Relaxed structures from a DFT study of Sn on In's site at the In core of the 90° Shockley partial in InP (F-43m)

They can include metastable forms and reference structures, such as a clean host or a free molecule. Learned potentials proposed many of the starting structures, and made any amorphous part.

The defect in the dipole's cell (In287P288Sn, net moment 1 μB), relaxed in r2SCAN:
576
Lattice="20.4103 -20.5032 0.021 22.9027 20.5032 -0.0398 0 0 16.707" pbc="T T T"
P 21.213 -17.524 0.016
In 23.6 -16.653 0.025
P 16.275 -14.097 0.021
In 18.691 -13.242 0.018
P 11.416 -10.675 0.03
P 18.671 -10.679 0.01
In 21.084 -9.824 0.006
P 21.133 -7.264 0.002
In 30.683 -6.457 0.011
In 8.948 -6.374 0.022
P 37.667 -3.899 0.016
P 8.851 -3.81 0.021
In 3.962 -2.982 0.018
In 1.122 0.426 0.007
In 8.181 0.428 0.041
P 36.871 2.93 0.007
In 39.277 3.842 -0.009
In 17.378 3.906 -0.01
P 17.439 6.447 -0.001
P 24.599 6.419 -0.011
P 31.883 6.355 0.037
In 34.309 7.239 0.006
In 19.832 7.289 -0.01
In 27.022 7.262 -0.005
P 12.648 9.793 -0.021
P 19.838 9.839 -0.001
P 27.053 9.825 -0.006
In 15.041 10.64 0.025
In 22.235 10.696 -0.011
In 29.472 10.679 0.01
P 29.439 13.246 -0.008
P 22.182 13.253 -0.013
In 17.376 14.059 0.001
In 24.585 14.104 -0.017
P 24.457 16.661 -0.03
In 19.618 17.504 -0.017
P 3.561 -0.438 0.061
In 31.878 3.771 0.099
P 14.998 13.183 0.077
In 33.11 -3.063 0.228
In 14.555 0.592 0.194
P 33.819 -0.65 0.763
In 12.064 0.597 1.455
P 12.753 -3.723 1.931
P 35.972 -0.535 1.896
In 12.671 -6.305 2.034
P 30.002 -0.502 1.997
P 22.944 -0.429 2.049
In 25.391 0.441 1.977
P 11.426 3.034 2.018
In 13.788 3.947 2.047
In 9.065 7.288 2.033
P 17.619 -17.513 2.108
In 20.023 -16.653 2.109
P 19.911 -14.097 2.101
P 27.083 -14.058 2.07
In 15.024 -13.275 2.111
In 22.312 -13.241 2.098
P 15.034 -10.691 2.101
P 22.282 -10.685 2.09
P 29.45 -10.678 2.072
In 31.862 -9.891 2.082
In 10.213 -9.769 2.121
In 17.46 -9.828 2.1
In 24.681 -9.826 2.087
P 31.848 -7.359 2.081
P 17.515 -7.259 2.101
P 24.714 -7.272 2.082
P 10.229 -7.178 2.108
In 19.942 -6.405 2.092
In 27.113 -6.426 2.077
P 27.212 -3.87 2.067
P 5.222 -3.82 2.115
P 20.097 -3.845 2.094
In 22.523 -2.969 2.073
In 29.609 -3.043 2.074
In 36.504 -3.026 2.114
In 15.282 -2.931 2.056
P 15.905 -0.443 2.114
In 4.783 0.435 2.14
In 18.279 0.429 2.1
In 40.862 0.438 2.062
P 4.386 2.978 2.081
P 18.506 2.985 2.076
P 25.71 2.99 2.053
In 35.558 3.692 2.107
In 28.17 3.815 2.059
In 6.743 3.904 2.053
In 20.9 3.858 2.075
P 35.507 6.303 2.082
P 21.003 6.414 2.079
P 28.244 6.386 2.076
P 13.842 6.477 2.078
In 30.68 7.231 2.13
In 16.247 7.272 2.088
In 23.405 7.281 2.078
P 16.243 9.815 2.107
P 23.434 9.84 2.08
P 30.705 9.817 2.098
In 18.632 10.676 2.088
In 25.845 10.696 2.081
P 18.579 13.226 2.09
P 25.809 13.258 2.076
In 20.966 14.091 2.077
In 28.224 14.121 2.083
P 20.837 16.643 2.063
In 23.221 17.51 2.058
P 22.867 20.058 2.052
In 34.223 -6.499 2.207
In 7.642 -2.923 2.151
P 7.239 -0.381 2.248
P 33.038 2.864 2.233
P 34.162 -3.969 2.347
In 32.341 0.378 2.556
P 12.315 -0.423 3.843
In 28.816 0.427 4.034
In 37.215 0.414 3.993
P 30.644 -4.067 4.144
In 11.639 -2.888 4.089
P 26.43 -0.441 4.126
P 39.69 -0.435 4.139
P 14.924 2.973 4.115
In 10.264 3.941 4.116
In 24.506 3.856 4.144
P 10.259 6.48 4.118
P 21.224 -17.521 4.196
In 23.618 -16.658 4.194
P 16.282 -14.1 4.193
P 23.506 -14.105 4.185
In 18.698 -13.245 4.188
In 25.898 -13.248 4.177
P 11.418 -10.681 4.201
P 18.678 -10.685 4.183
P 25.855 -10.699 4.174
In 28.251 -9.868 4.164
In 13.831 -9.772 4.178
In 21.089 -9.829 4.179
P 21.137 -7.271 4.175
P 28.248 -7.329 4.166
P 13.858 -7.185 4.155
In 30.662 -6.587 4.172
In 16.309 -6.368 4.184
In 23.543 -6.406 4.169
In 9.026 -6.243 4.2
P 37.706 -3.881 4.191
P 16.428 -3.803 4.188
P 23.681 -3.85 4.162
P 9.063 -3.633 4.206
In 3.935 -2.994 4.194
In 18.897 -2.965 4.173
In 26.087 -2.987 4.154
P 3.549 -0.449 4.183
P 19.357 -0.433 4.228
In 1.141 0.432 4.166
In 14.712 0.402 4.188
In 21.788 0.438 4.166
P 29.356 2.945 4.174
P 22.085 2.989 4.157
P 36.87 2.966 4.183
P 7.875 3.1 4.15
In 17.313 3.836 4.156
In 39.289 3.84 4.154
P 31.88 6.339 4.239
P 17.408 6.393 4.173
P 24.615 6.419 4.158
In 34.31 7.229 4.169
In 12.656 7.296 4.165
In 19.803 7.257 4.166
In 27.036 7.277 4.159
P 12.644 9.831 4.167
P 19.824 9.812 4.171
P 27.078 9.848 4.164
In 15.051 10.633 4.201
In 22.221 10.68 4.168
In 29.5 10.727 4.176
P 15.025 13.169 4.245
P 22.171 13.236 4.166
P 29.507 13.311 4.164
In 17.391 14.073 4.182
In 24.572 14.091 4.162
P 24.437 16.646 4.152
In 19.654 17.529 4.153
In 31.862 3.75 4.315
In 32.939 -3.118 4.435
In 8.356 0.583 4.39
P 32.264 -0.629 5.073
In 10.846 0.587 5.644
P 30.19 -0.633 5.922
P 36.177 -0.479 6.141
P 27.197 -3.894 6.25
In 29.595 -3.123 6.218
In 40.892 0.44 6.208
In 25.342 0.462 6.236
P 11.435 3.034 6.174
P 18.483 2.979 6.249
P 25.687 3.005 6.245
In 20.89 3.844 6.241
In 13.825 3.862 6.217
In 28.13 3.856 6.232
P 13.837 6.416 6.233
In 9.067 7.283 6.216
In 23.403 7.268 6.245
P 25.8 13.24 6.248
In 28.213 14.099 6.245
P 20.845 16.647 6.245
In 23.23 17.518 6.246
P 22.912 20.071 6.237
P 17.611 -17.514 6.288
In 20.019 -16.656 6.285
P 19.906 -14.099 6.28
P 27.085 -14.066 6.278
In 15.069 -13.224 6.277
In 22.311 -13.245 6.274
P 15.051 -10.655 6.263
P 22.279 -10.688 6.27
P 29.452 -10.677 6.255
In 31.857 -9.868 6.279
In 10.214 -9.771 6.287
In 17.476 -9.815 6.268
In 24.679 -9.831 6.262
P 17.527 -7.255 6.257
P 24.709 -7.278 6.26
P 31.848 -7.331 6.285
P 10.228 -7.18 6.285
In 34.24 -6.51 6.35
In 19.95 -6.404 6.26
In 27.111 -6.447 6.257
In 12.669 -6.304 6.266
P 5.201 -3.849 6.271
P 20.1 -3.848 6.251
P 12.739 -3.717 6.269
In 22.523 -2.977 6.251
In 36.517 -3.025 6.268
In 7.609 -2.928 6.271
In 15.247 -2.915 6.298
P 6.992 -0.438 6.335
P 22.937 -0.437 6.256
In 4.625 0.428 6.307
In 18.119 0.435 6.301
P 4.379 2.984 6.268
In 35.65 3.844 6.285
In 6.749 3.89 6.26
P 20.998 6.404 6.252
P 28.231 6.417 6.257
P 35.554 6.408 6.265
In 16.232 7.255 6.262
In 30.666 7.259 6.3
P 16.24 9.801 6.286
P 23.431 9.828 6.254
P 30.699 9.837 6.271
In 18.633 10.66 6.26
In 25.843 10.679 6.252
P 18.589 13.209 6.26
In 20.972 14.093 6.256
P 34.196 -3.969 6.449
P 15.655 -0.378 6.41
P 33.229 2.933 6.416
In 33.875 0.449 6.769
P 10.579 -0.441 8.024
P 26.63 -0.431 8.242
In 29.122 0.434 8.152
In 37.366 0.399 8.196
In 28.278 -9.818 8.34
P 28.304 -7.266 8.346
P 13.891 -7.23 8.331
In 23.545 -6.399 8.348
P 30.786 -3.866 8.343
P 16.483 -3.845 8.341
P 23.692 -3.838 8.34
In 18.928 -2.985 8.346
In 26.1 -2.959 8.326
In 11.274 -2.912 8.261
P 19.352 -0.45 8.342
P 39.761 -0.45 8.31
In 21.757 0.444 8.324
P 7.94 2.981 8.324
P 22.068 2.992 8.336
P 29.391 2.977 8.295
P 15.003 3.109 8.33
In 10.297 3.905 8.266
In 17.381 3.906 8.342
In 24.487 3.867 8.331
In 39.291 3.852 8.342
P 10.257 6.446 8.296
P 24.597 6.422 8.342
In 12.66 7.256 8.318
In 19.833 7.289 8.343
In 27.019 7.265 8.349
P 12.649 9.794 8.33
P 27.052 9.828 8.348
In 22.236 10.694 8.345
P 22.184 13.249 8.346
P 29.439 13.247 8.343
In 17.391 14.037 8.346
In 24.587 14.101 8.34
P 24.463 16.658 8.334
In 19.639 17.497 8.334
P 21.22 -17.52 8.377
In 23.607 -16.65 8.367
P 16.278 -14.09 8.372
P 23.512 -14.094 8.365
In 18.696 -13.237 8.368
In 25.898 -13.209 8.355
P 11.414 -10.666 8.382
P 18.673 -10.675 8.362
P 25.876 -10.66 8.353
In 13.84 -9.803 8.358
In 21.086 -9.821 8.356
P 21.135 -7.261 8.354
In 8.949 -6.371 8.376
In 16.333 -6.399 8.351
In 30.706 -6.43 8.363
P 37.691 -3.922 8.352
P 8.853 -3.81 8.376
In 3.968 -2.984 8.371
P 3.565 -0.442 8.443
In 1.139 0.432 8.395
In 8.204 0.414 8.391
P 36.881 2.937 8.361
In 31.874 3.774 8.445
P 17.441 6.448 8.35
P 31.882 6.358 8.386
In 34.305 7.25 8.354
P 19.839 9.839 8.352
In 15.043 10.636 8.374
In 29.471 10.681 8.361
P 15.005 13.181 8.425
In 14.562 0.597 8.545
In 33.193 -3.083 8.61
P 33.938 -0.614 9.223
In 12.066 0.607 9.791
P 35.994 -0.623 10.117
P 12.757 -3.72 10.282
P 30.027 -0.498 10.319
In 25.382 0.446 10.328
P 27.089 -14.079 10.433
In 22.31 -13.236 10.447
P 22.283 -10.681 10.442
P 29.447 -10.683 10.426
In 31.859 -9.9 10.433
In 24.683 -9.822 10.439
P 31.843 -7.365 10.434
P 24.719 -7.268 10.434
In 19.941 -6.405 10.443
In 27.119 -6.422 10.428
In 12.674 -6.304 10.388
P 27.222 -3.865 10.413
P 20.095 -3.844 10.444
In 22.52 -2.967 10.423
In 29.62 -3.039 10.423
In 15.287 -2.937 10.41
P 22.939 -0.427 10.402
In 40.843 0.446 10.425
P 4.383 2.987 10.439
P 11.427 3.041 10.356
P 18.504 2.985 10.431
P 25.706 2.993 10.405
In 35.541 3.712 10.441
In 28.165 3.82 10.412
In 6.747 3.88 10.375
In 13.793 3.949 10.393
In 20.899 3.859 10.431
P 35.504 6.315 10.43
P 21.002 6.416 10.435
P 28.242 6.391 10.429
P 13.841 6.478 10.428
In 9.066 7.284 10.376
In 16.248 7.27 10.439
In 23.405 7.282 10.434
P 23.436 9.842 10.437
P 30.704 9.822 10.45
In 18.634 10.671 10.444
In 25.848 10.698 10.437
P 18.58 13.222 10.449
P 25.815 13.261 10.433
In 20.967 14.089 10.435
In 28.231 14.126 10.436
P 20.835 16.643 10.427
In 23.221 17.51 10.417
P 22.844 20.057 10.419
P 17.623 -17.507 10.463
In 20.028 -16.646 10.463
P 19.908 -14.092 10.455
In 15.024 -13.271 10.461
P 15.033 -10.688 10.452
In 10.214 -9.768 10.475
In 17.459 -9.827 10.452
P 17.515 -7.259 10.453
P 10.232 -7.178 10.46
P 5.232 -3.81 10.473
In 36.512 -3.134 10.457
In 7.66 -2.936 10.514
P 15.901 -0.447 10.471
In 4.765 0.45 10.514
In 18.276 0.429 10.46
In 30.676 7.237 10.479
P 16.244 9.812 10.459
In 34.225 -6.54 10.561
P 7.244 -0.369 10.639
P 33.027 2.882 10.585
P 34.163 -4.006 10.733
In 32.338 0.406 10.949
P 12.299 -0.425 12.195
In 11.653 -2.903 12.444
P 39.559 -0.438 12.439
In 28.823 0.423 12.364
In 37.067 0.415 12.395
In 10.277 3.945 12.444
In 23.611 -16.645 12.547
P 16.27 -14.107 12.544
P 23.499 -14.097 12.538
In 25.894 -13.251 12.527
In 18.688 -13.25 12.541
P 18.672 -10.689 12.535
P 25.852 -10.703 12.526
In 28.248 -9.873 12.518
In 13.832 -9.775 12.532
In 21.084 -9.832 12.531
P 21.135 -7.273 12.526
P 28.243 -7.335 12.518
P 13.861 -7.187 12.508
In 30.657 -6.597 12.528
In 16.312 -6.371 12.538
In 23.54 -6.405 12.519
P 30.632 -4.077 12.494
P 16.433 -3.806 12.542
P 23.679 -3.849 12.509
In 3.936 -2.995 12.549
In 18.901 -2.967 12.528
In 26.084 -2.987 12.497
P 3.527 -0.452 12.541
P 26.435 -0.441 12.466
In 1.117 0.434 12.527
In 14.713 0.404 12.541
In 21.791 0.438 12.522
P 29.353 2.943 12.522
P 14.92 2.973 12.467
P 22.086 2.99 12.512
P 36.843 2.966 12.514
P 7.875 3.081 12.516
In 17.314 3.836 12.512
In 39.279 3.833 12.501
In 24.507 3.856 12.5
P 17.406 6.393 12.528
P 24.616 6.419 12.514
P 10.251 6.476 12.47
In 34.308 7.229 12.526
In 12.654 7.286 12.515
In 19.802 7.257 12.523
In 27.037 7.277 12.516
P 12.638 9.821 12.52
P 19.823 9.813 12.53
P 27.08 9.848 12.519
In 22.22 10.68 12.525
In 29.501 10.727 12.531
P 22.171 13.237 12.524
P 29.509 13.313 12.519
In 17.385 14.056 12.543
In 24.573 14.092 12.518
P 24.437 16.648 12.51
In 19.625 17.525 12.503
P 21.223 -17.518 12.55
P 11.419 -10.683 12.554
In 9.032 -6.258 12.555
P 37.686 -3.894 12.57
P 9.079 -3.642 12.562
P 19.358 -0.434 12.584
P 31.875 6.353 12.589
In 15.048 10.615 12.556
P 15.021 13.15 12.606
Sn 8.409 0.591 12.738
In 31.849 3.772 12.669
In 32.922 -3.13 12.808
P 32.228 -0.641 13.397
In 11.008 0.597 14.089
P 30.164 -0.649 14.263
P 36.091 -0.482 14.539
In 40.796 0.429 14.539
P 11.418 3.066 14.532
P 17.594 -17.518 14.633
In 20.007 -16.663 14.636
P 19.895 -14.105 14.633
P 27.083 -14.073 14.624
In 15.064 -13.231 14.635
In 22.299 -13.248 14.63
P 15.049 -10.661 14.617
P 22.271 -10.692 14.623
P 29.447 -10.685 14.608
In 31.852 -9.879 14.634
In 10.218 -9.778 14.643
In 17.475 -9.819 14.623
In 24.67 -9.833 14.611
P 17.528 -7.259 14.612
P 24.699 -7.281 14.611
P 31.838 -7.345 14.64
P 10.233 -7.185 14.641
In 27.101 -6.455 14.609
In 19.951 -6.406 14.614
In 12.674 -6.313 14.621
P 20.103 -3.851 14.605
P 27.174 -3.903 14.597
P 5.212 -3.835 14.627
P 12.75 -3.723 14.623
In 29.57 -3.142 14.568
In 22.527 -2.978 14.603
In 36.478 -3.023 14.642
In 7.627 -2.937 14.614
P 7.009 -0.409 14.63
P 22.948 -0.44 14.607
In 4.613 0.448 14.64
In 25.356 0.457 14.588
P 4.371 2.996 14.62
P 18.482 2.979 14.604
P 25.69 3.002 14.598
In 20.891 3.844 14.597
In 28.134 3.848 14.588
In 35.628 3.828 14.646
In 6.74 3.889 14.643
In 13.836 3.863 14.573
P 13.832 6.414 14.589
P 20.999 6.405 14.607
P 28.233 6.411 14.611
P 35.552 6.396 14.616
In 9.065 7.278 14.575
In 16.23 7.251 14.618
In 23.405 7.269 14.601
P 16.237 9.797 14.644
P 23.434 9.83 14.608
P 30.7 9.837 14.626
In 18.628 10.662 14.618
In 25.846 10.683 14.607
P 18.581 13.213 14.626
P 25.807 13.246 14.602
In 20.962 14.099 14.608
In 28.221 14.106 14.602
P 20.826 16.657 14.595
In 23.213 17.523 14.594
P 22.841 20.072 14.569
In 34.229 -6.525 14.706
In 15.258 -2.917 14.653
In 18.121 0.434 14.656
In 30.666 7.259 14.659
P 34.168 -3.992 14.812
P 15.653 -0.377 14.763
P 33.204 2.942 14.756
In 33.744 0.442 15.144
P 10.555 -0.455 16.384
In 29.138 0.423 16.515
In 11.278 -2.935 16.612
P 26.639 -0.436 16.597
In 37.3 0.372 16.631
P 23.505 -14.098 16.715
In 25.888 -13.21 16.703
P 25.865 -10.665 16.7
In 13.841 -9.808 16.714
In 28.268 -9.831 16.695
P 28.283 -7.284 16.699
P 13.894 -7.235 16.687
In 16.334 -6.4 16.705
In 23.543 -6.401 16.703
P 30.731 -3.907 16.693
P 16.486 -3.845 16.699
P 23.69 -3.841 16.695
In 18.932 -2.987 16.7
In 26.098 -2.962 16.684
P 19.36 -0.452 16.692
P 39.722 -0.447 16.669
In 21.766 0.441 16.675
P 7.931 2.991 16.694
P 22.071 2.99 16.689
P 29.396 2.968 16.651
P 15 3.105 16.688
In 10.289 3.91 16.653
In 24.491 3.863 16.685
P 10.256 6.449 16.656
In 12.66 7.256 16.679
